HSEsol gives Y₂ZrAs₃ (No. 139) a density of states within about 0.2 eV of the Fermi level of 0.241 states/eV per atom.
rVV10 gives an isolated sheet of CdI2-type silicon(IV) sulfide (No. 164) (number of layers: 1) an electron affinity of 5.26 eV.
DFT-HSE06 predicts that Hf incorporated on the vanadium sublattice in Mg₃V₂O₈ (magnesium orthovanadate) (No. 64) (1/4 substitution) (remark: doubtful: it includes the strain energy of another functional's geometry) has a substitution energy of 0.99 eV.
DFT-PBEsol predicts that the neutral Co vacancy in FeCo₃Ni₃ (No. 176) (28-atom simulation cell) has a density of states within about 0.4 eV of the Fermi level of 0.909 states/eV per atom, a spin polarisation near the Fermi level of -47.19 %, a net spin moment of the cell of 35.77 μB and a largest spin moment on one atom of 2.718 μB.
HSEsol predicts that the (110) facet of Zr₄WZn₃ (No. 123) (film thickness 11.8 Å) has a theoretical band gap of 0.00 eV.
DFT-PBEsol predicts that a neutral As-on-Ni antisite (10-fold site) in TiNi5As (P4/mmm) (28-atom cell) has a density of states within about 0.4 eV of the Fermi level of 0.614 states/eV per atom.
DFT-PBEsol predicts that a slab cut parallel to the (001) plane of TaV₅W₆ (~13 Å slab cut parallel to {110} of the cubic parent structure, with Nb occupying the outermost V sites) has a mean distance to the nearest neighbour of 2.647 Å, a height between the outermost atoms of 11.18 Å and a distance from a replaced site to the nearest atom of the rest of the film of 2.658 Å.
DFT-r2SCAN predicts that C incorporated on the N sublattice (site 1 of 8) in W₅Cr₃N₈ (No. 156) (doped with 4.17% carbon) (remark: doubtful: the cells may differ in a second way, such as a distortion that only some of them made, so their differences needn't come from the stated change) has a mean distance from the doped site to its 4 nearest neighbours of 2.180 Å and a change in volume per atom of -0.960 %.
DFT (LDA) predicts that the (010) facet of Li₃AlGa₂O₆ (No. 8) (film thickness 9.2 Å) (remark: doubtful: it includes the strain energy of another functional's geometry) has a surface energy of 1.08 J/m².
DFT-r2SCAN gives the (110) facet of V₂AuS₄ (No. 44) (film thickness 12.3 Å) an ionization potential of 4.84 eV.
SCAN+rVV10 gives a neutral Ga vacancy in BaGa2B2O7 (Cmcm) (24-atom cell) a net spin moment of the cell of 3 μB and a largest spin moment on one atom of 0.655 μB.
DFT-HSE06 gives the neutral Bi vacancy in Pd₆AgBi (No. 123) (relative to the pure elements, supercell of 32 atoms) (remark: doubtful: it includes the strain energy of another functional's geometry) a formation energy of 3.77 eV.